Computed values

amorphous mixed oxide of indium, gallium and zinc in the atomic proportions 2:1:1, In atom (bonded to 6 O; to 5 O without the defect; 2.87 Å from the defect) at interstitial H (charge -1; as a hydroxyl; nearest metals In at 2.7 Å, In at 2.8 Å, In at 2.9 Å, Ga at 2.9 Å and Ga at 2.9 Å); r2SCAN meta-GGA (remark: not checked against measurements; a learned potential made the glass; metals trap two of the electrons, and in HSE06 such forms are almost never as stable as charge +1; includes a lasting rearrangement of the glass; without the cell's charged background, about 0.2 eV higher per unit of positive charge; with the core hole its sign may differ); In 1s binding energy shift in the initial-state approximation, relative to the In mean in the pristine film: 0.05 eV; initial-state indium 1s core-electron binding energy minus that of the same atom without the defect: 0.29 eV
Ba-doped tetragonal (P42/nmc) HfO2 with Ba on 3.12% of cation sites and compensating vacancies on 1.56% of O sites, epitaxial constraint: polar phase (001), biaxial strain -1%, orientation of lowest energy for this phase, 1 SQS, Hf31BaO63; DFT-LDA (remark: the same calculation in r2SCAN+rVV10 missed its lab check; the tetragonal cell is distorted, and is tetragonal only on average); direction-averaged clamped-strain static permittivity: 31.2; clamped out-of-plane static dielectric constant with the c axis lying in the film plane: 30.2; smallest principal component of the clamped static dielectric tensor: 25.5; intermediate principal static dielectric constant at constant strain: 27.9; largest principal low-frequency dielectric constant, clamped (fixed strain): 40.0
the gas-phase dissociation RuBr(CO)3 → RuBr(CO)2 + CO; B2GP-PLYP-D3(BJ)//ωB97X-D3(BJ) (remark: not checked against measurements); dissociation energy at 0 K: 1.30 eV
C (space group Fd-3m); DFT (PBEsol); interatomic distance between C and its 4 closest C atoms: 1.54 Å; C–C stretching force constant for the 4 nearest C neighbors: 14.2 eV/Å²
gallium nitride GaN, phosphorus-vacancy pair (PN–VN), most stable configuration of each charge state; r2SCAN meta-GGA (remark: not checked against measurements); (1-/0) CTL above the VBM: 2.32 eV; pressure coefficient of ε(0/-1) − E_V: 3 meV/GPa; d(E_C − E_T)/dp, 0/-1 level: 32 meV/GPa
hydroxylated anatase TiO2(001), with 4.7 terminal OH per nm², C atom (in C2H5S; bonded to 3 H and C) of the adsorbed product of the step OH* + EtSH → SEt* + H2O, coverage 0.78 per nm²; PBEsol ΔSCF on r2SCAN+rVV10 geometries (remark: not checked against measurements; the real surface's full reconstruction is left out; the product may have lower forms); C 1s core-level shift (CLS) with respect to carbon bonded to 3 H and one C in the free ethanethiol molecule: -1.11 eV
isolated Al⁰–Cl⁰ atom pair, lowest state found, referenced to the free atoms; scalar-relativistic CCSD(T) (remark: not checked against measurements); interaction energy ΔE_int at 0.9 Å: 91.11 eV; interaction energy ΔE_int at 1 Å: 62.54 eV; interaction energy ΔE_int at 1.1 Å: 41.76 eV; interaction energy ΔE_int at 1.2 Å: 26.32 eV; interaction energy ΔE_int at 1.3 Å: 15.28 eV; interaction energy ΔE_int at 1.4 Å: 7.717 eV
the gas-phase ligand exchange SiH(CH3)3 + BH3 → SiH2(CH3)2 + BH2CH3; PW6B95-D3(BJ)//ωB97X-D3(BJ) (remark: not checked against measurements); ΔH_rxn at 298 K: -13.8 kJ/mol
dissociation of adsorbed MoOCl4 into adsorbed MoOCl3 and Cl on Cl-precovered Mo(110) (8.0 Cl atoms per nm²), 1.12 nm² of surface per periodic cell; optB88-vdW//rev-vdW-DF2 (remark: the same calculation in rev-vdW-DF2 missed its lab check on clean surfaces' barriers; the layer rearranges into a higher form than its reference, and a lower one may exist; an adsorbed state may be short-lived; only an estimate, as no saddle converged); activation energy from the adsorbed reactant: 0.27 eV
nitrogen-on-oxygen substitutional defect in InGaZnO4 (amorphous), host O site with Ga/Zn/In/In neighbours originally at 1.90/2.13/2.18/2.25 Å; DD-PBE0 (remark: a learned potential made the glass; not checked against measurements, and a related check on crystals missed; a single hole may be bound too weakly; one site in one model); (0/1+) CTL below the CBM: 1.40 eV; (1-/0) CTL below the CBM: 1.40 eV; (0/1+) CTL above the VBM: 2.13 eV; (1-/0) CTL above the VBM: 2.13 eV
hydrogenated amorphous silicon carbon nitride (SiCN:H) with 39 at.% H (model composition Si36N22C28H54), reaction Si-CH3 + HF → Si-F + CH4 of one molecule with one Si-CH3 bond, at one 1.87 Å Si–C linkage selected for a low-energy saddle point, target Si bonded to 2 N and 2 C, leaving C to 3 H and 1 Si, with Si–C–X angles of 110°, 111° and 113°; r2SCAN+rVV10 (remark: not checked against measurements; the glass is a bond-switching model); initial-state energy (molecule next to the bond) referenced to the free gas and the bare glass: -0.77 eV
a-Al2O3 (7.2 OH/nm²), reaction [C6H6N]* + WF6 → F* + [C6H6N]WF5 at a full inhibitor layer of aniline (bound by aniline + OH* → C6H6N* + H2O; 4.5 per nm²), 1.11 nm² surface unit cell, gas-phase pressure of 10 Pa; transition-state theory on HSE06-D3(BJ)//r2SCAN+rVV10 (remark: not checked against measurements; from a constrained structure, not a true saddle; one patch of a glass that a learned potential made; the slab has a lower form; the top may be a constrained point on the way into the layer; with estimated vibrations); k_B T² d ln k/dT for the reaction from the adsorbed state at 400 °C: 1.73 eV; base-10 logarithm of the unimolecular rate constant from the adsorbed state in s⁻¹ at 400 °C: -1.9; decadic logarithm of the reaction probability per incident molecule at 400 °C: -16.4
chlorine substituted for aluminum at the symmetrical Σ11 (113)[1-10] tilt boundary in Al3Sc with the L1_2 structure, 1 solute atom per 1.11 nm²; r2SCAN meta-GGA (remark: not checked against measurements); min E_seg vs. substitutional solute in bulk Al3Sc (E_seg < 0: segregation favored): -1.53 eV
a-SiO2 (4.1 OH/nm²), reaction O-H* + HfCl4 → O-HfCl3* + HCl at a full inhibitor layer of (3-aminopropyl)triethoxysilane (bound by APTES + H* → SiC7H18NO2* + C2H6O; 1.4 per nm²), 1.45 nm² surface unit cell, gas-phase pressure of 10 Pa; transition-state theory on rev-vdW-DF2//r2SCAN+rVV10 (remark: not checked against measurements; from a constrained structure, not a true saddle; one patch of a glass that a learned potential made; the products lie above the transition state; the slab has a lower form; with estimated vibrations); k_B T² d ln k/dT for the reaction from the adsorbed state at 250 °C: 0.14 eV; base-10 logarithm of the unimolecular rate constant from the adsorbed state in s⁻¹ at 250 °C: 11.8; decadic logarithm of the reaction probability per incident molecule at 250 °C: -0.3
the aqueous equilibrium [Co(H2O)6]²⁺ ⇌ [Co(OH)(H2O)5]⁺ + H⁺; PBE0-D3(BJ)/SMD//B3LYP-D4 with 12 explicit outer waters (remark: the same calculation in ωB97M-V/SMD missed its lab check; the method's mean absolute error on like measurements is 2.2 log units); ionisation constant pKa at 25 °C: 5.7
an O vacancy near the interface of SiO2 on Si3N4, 2.7 Å into the amorphous SiO2 from interface 1, at a site bonded to 2 Si; r2SCAN meta-GGA (remark: one site in one model; shallow levels aren't counted); thermodynamically stable charge state with E_F at the valence band maximum of amorphous Si3N4: 2 e; defect charge state with the Fermi level at the conduction band edge of amorphous Si3N4: -1 e